Computed values

Within r2SCAN, Ca3Ag2 (space group Immm) is found to have a density of electronic states g(E) within roughly 0.2 eV on either side of the Fermi level of 0.704 states/eV per atom, a Drude plasma energy ħω_p averaged over directions of 4.801 eV and an orientationally averaged ρλ figure of merit of 13.86 10⁻¹⁶ Ω m².
Within HSE06, Ca3Al (space group P-6m2) is found to have a density of electronic states g(E) within roughly 0.2 eV on either side of the Fermi level of 0.890 states/eV per atom, a mean Fermi speed of 3.202 10⁵ m/s, an isotropic shear modulus μ (Hill approximation) of 8.29 GPa, a Young's modulus (Voigt–Reuss–Hill average) of 21.92 GPa, a c11 of 28.89 GPa and a c12 of 18.51 GPa.
Within GAM, V (space group Im-3m) (started as bcc) is found to have a density of electronic states g(E) within roughly 0.2 eV on either side of the Fermi level of 1.822 states/eV per atom and a mean Fermi speed of 3.758 10⁵ m/s.
Within HSE06, AgNiP (space group P4/nmm) is found to have a density of electronic states g(E) within roughly 0.2 eV on either side of the Fermi level of 0.539 states/eV per atom.
Within HSE06, Co2NbSi2 (space group I4/mmm) is found to have a density of electronic states g(E) within roughly 0.2 eV on either side of the Fermi level of 0.329 states/eV per atom.
Within r2SCAN, MnFeGa2 (space group Fm-3m) is found to have a density of electronic states g(E) within roughly 0.2 eV on either side of the Fermi level of 0.537 states/eV per atom, a mean Fermi speed of 4.896 10⁵ m/s, a spin polarization ratio near the Fermi energy of -55.29 % and a maximum local spin moment of 3.577 μ_B.
Within PBEsol, B19 nitinol (space group Pmma) is found to have a density of electronic states g(E) within roughly 0.2 eV on either side of the Fermi level of 1.073 states/eV per atom and a mean Fermi speed of 2.791 10⁵ m/s.
Pd4Ni (space group I4/mmm) (+2% uniaxial strain along [110], other dimensions held) was studied in LDA, where its density of electronic states g(E) within roughly 0.2 eV on either side of the Fermi level equals 1.836 states/eV per atom, its spin polarization ratio near the Fermi energy equals -34.77 % and its maximum local spin moment equals 0.822 μ_B.
BaMgAg2In2 (space group P-3m1) was studied in HISS, where its density of electronic states g(E) within roughly 0.2 eV on either side of the Fermi level equals 0.457 states/eV per atom.
Within r2SCAN, Ta3V2 (space group I4/mmm) is found to have a density of electronic states g(E) within roughly 0.2 eV on either side of the Fermi level of 1.555 states/eV per atom.
Within LDA, Ga4N3Sb (space group P3m1) (with the lattice vectors of Ga4N3As) is found to have a density of electronic states g(E) within roughly 0.2 eV on either side of the Fermi level of 0.320 states/eV per atom.
Within r2SCAN, LaScTe (space group P4/nmm) (remark: doubtful: the average over energy may be far from the value at the Fermi level itself, and can even change the other way) is found to have a density of electronic states g(E) within roughly 0.2 eV on either side of the Fermi level of 0.826 states/eV per atom.
Within PBEsol, TaIrCoNi (space group I-4m2) is found to have a density of electronic states g(E) within roughly 0.2 eV on either side of the Fermi level of 1.137 states/eV per atom, a mean Fermi speed of 2.622 10⁵ m/s, a spin polarization ratio near the Fermi energy of -36.02 %, an isotropic shear modulus μ (Hill approximation) of 109.1 GPa, a Young's modulus (Voigt–Reuss–Hill average) of 289.0 GPa and a c11 of 364.0 GPa.
NbW5V2 (space group I4/mmm) was studied in r2SCAN+SOC, where its density of electronic states g(E) within roughly 0.2 eV on either side of the Fermi level equals 0.526 states/eV per atom.
Within r2SCAN, CoNiSi2 (space group P4mm) (with the lattice vectors of PtNiSi2) is found to have a density of electronic states g(E) within roughly 0.2 eV on either side of the Fermi level of 0.446 states/eV per atom, a mean Fermi speed of 2.913 10⁵ m/s, a spin polarization ratio near the Fermi energy of -40.57 %, a maximum local spin moment of 1.067 μ_B, a Drude plasma energy ħω_p averaged over directions of 3.877 eV and an in-plane Drude plasma frequency of 3.684 eV.
La2MgZnN (space group P4/mmm) (at 1.5 GPa) was studied in r2SCAN, where its density of electronic states g(E) within roughly 0.2 eV on either side of the Fermi level equals 0.666 states/eV per atom.
Within PBEsol+SOC, Hf3Ti2In (space group Cmmm) is found to have a density of electronic states g(E) within roughly 0.2 eV on either side of the Fermi level of 1.255 states/eV per atom.
VCu (space group Pm-3m) (with the lattice vectors of VRu) was studied in AM05+SOC, where its density of electronic states g(E) within roughly 0.2 eV on either side of the Fermi level equals 1.155 states/eV per atom.
Within HSE12, Zr4C3N (space group P4/mmm) is found to have a density of electronic states g(E) within roughly 0.2 eV on either side of the Fermi level of 0.151 states/eV per atom.
Mg2Hf2AsP3 (space group Pm) (at 6 GPa) was studied in optB86b-vdW, where its density of electronic states g(E) within roughly 0.2 eV on either side of the Fermi level equals 0.175 states/eV per atom.
NbIrCo2 (space group P4/mmm) (-1.6% (110) biaxial strain) was studied in r2SCAN, where its density of electronic states g(E) within roughly 0.2 eV on either side of the Fermi level equals 0.653 states/eV per atom, its mean Fermi speed equals 3.572 10⁵ m/s, its Drude plasma energy ħω_p averaged over directions equals 4.767 eV, its orientationally averaged ρλ figure of merit equals 10.53 10⁻¹⁶ Ω m², its energy relative to the unstrained structure equals 12.20 meV/atom and its half-trace of the in-plane stress tensor (compression negative) equals -9.671 GPa.
Within r2SCAN+SOC, Zr3W (space group Pm-3n) is found to have a density of electronic states g(E) within roughly 0.2 eV on either side of the Fermi level of 1.549 states/eV per atom.
Within LDA, A15 Ta3Au (space group Pm-3n) is found to have a density of electronic states g(E) within roughly 0.2 eV on either side of the Fermi level of 1.378 states/eV per atom.
Within PBEsol, Y2PdZnAl4 (space group Amm2) is found to have a density of electronic states g(E) within roughly 0.2 eV on either side of the Fermi level of 0.350 states/eV per atom, an isotropic shear modulus μ (Hill approximation) of 58.29 GPa, a Young's modulus (Voigt–Reuss–Hill average) of 145.1 GPa, a Poisson's ratio (Hill) of 0.245, a speed of sound (longitudinal, polycrystalline) of 5.786 km/s and an aggregate shear-wave velocity V_S of 3.364 km/s.
ScNbGe (space group P4/nmm) was studied in r2SCAN, where its density of electronic states g(E) within roughly 0.2 eV on either side of the Fermi level equals 0.957 states/eV per atom, its Drude plasma energy ħω_p averaged over directions equals 3.525 eV, its in-plane Drude plasma frequency equals 3.579 eV, its ħω_p,c equals 3.413 eV, its orientationally averaged ρλ figure of merit equals 11.82 10⁻¹⁶ Ω m² and its in-plane ρλ product equals 12.48 10⁻¹⁶ Ω m².
Al5N2P2Sb (space group R3m) (+0.75% uniaxial strain along [11-20]) was studied in r2SCAN (remark: doubtful), where its density of electronic states g(E) within roughly 0.2 eV on either side of the Fermi level equals 0.178 states/eV per atom.
MgTiZn (space group P4/nmm) was studied in HSE06, where its density of electronic states g(E) within roughly 0.2 eV on either side of the Fermi level equals 0.459 states/eV per atom.
WCo2 (space group Immm) was studied in WC, where its density of electronic states g(E) within roughly 0.2 eV on either side of the Fermi level equals 1.290 states/eV per atom, its mean Fermi speed equals 2.543 10⁵ m/s, its spin polarization ratio near the Fermi energy equals -27.27 % and its maximum local spin moment equals 0.439 μ_B.
Within BEEF-vdW, SrRuCoAs2 (space group I-4m2) is found to have a density of electronic states g(E) within roughly 0.2 eV on either side of the Fermi level of 0.430 states/eV per atom.
TiSnO (space group P3m1) was studied in rVV10, where its density of electronic states g(E) within roughly 0.2 eV on either side of the Fermi level equals 0.536 states/eV per atom and its mean Fermi speed equals 3.728 10⁵ m/s.
YSn2N3 (space group I4/mmm) was studied in r2SCAN+SOC, where its density of electronic states g(E) within roughly 0.2 eV on either side of the Fermi level equals 0.278 states/eV per atom.
Rh3In (space group Pm-3m) was studied in HSE06, where its density of electronic states g(E) within roughly 0.2 eV on either side of the Fermi level equals 0.634 states/eV per atom and its mean Fermi speed equals 4.714 10⁵ m/s.